Simulation summary

We ran r2SCAN+rVV10 on zb Al0.67Sc0.33N with 4.17% anion substitution by As (fully relaxed, single Al32Sc16N46As2 SQS) and found that its effective CN of As is 4.0 and its mean bond length around As is 2.328 angstrom.